r2SCAN meta-GGA run on BaRu3Sn6 (space group Cmcm, orthorhombic) finished: magnetization M = 0.00 μB/atom